formula & symmetry & system & functional & remark & result \\
\hline
ZnInGaO4 & R3m & Ca on In's site & r2SCAN with HSE06 band edges & further charges may be stable & transition level above valence band (0/-1) 0.65 eV; transition level below conduction band (0/-1) 2.36 eV \\
hafnon (hafnium orthosilicate) & - & complex formed by silicon-site aluminum and oxygen-site fluorine & HSE06 hybrid DFT & - & binding energy (positive if they attract) (Al_Si(0) + F_O(+1) → Al_Si–F_O(+1)) 0.67 eV; binding energy (positive if they attract) (Al_Si(-1) + F_O(+1) → Al_Si–F_O(0)) 1.12 eV \\
hexagonal FeBaO$_{3}$ & - & (0001) surface plane, outermost layer half a plane of Fe, subsurface 3 O & r2SCAN meta-GGA & - & tensile surface stress averaged over directions -1.1 N/m \\
Ca5Bi3F & I4/mcm & Sn on Bi's site, site 4a at 0 0 0.25 & HSE06 hybrid DFT & - & transition level above valence band (0/-1) 0.00 eV; transition level below conduction band (0/-1) 0.42 eV \\
BiCuO2 & P21/m & - & r2SCAN+rVV10 with HSE06 band edges & - & p type limit above valence band 0.07 eV; n type limit below conduction band 0.23 eV \\
four-layer hexagonal barium ruthenate & - & neutral oxygen vacancy, O-rich environment, lattice site 6h, frac. coords 0.82 0.64 0.25 & r2SCAN meta-GGA & - & formation energy 3.29 eV \\
lanthanum lutetium oxide (LaLuO$_{3}$) & Pnma & lanthanum-site zirconium & r2SCAN with HSE06 band edges & - & emission width at 300 K (hole capture at charge 0) 0.67 eV \\
SrAg2GeSi (001) & #107 & Ge termination above Sr & r2SCAN meta-GGA & - & work function 4.67 eV \\